Simulation summary

r2SCAN+rVV10 predicts that orthorhombic SiS2 has a calculated band gap of 3.10 eV.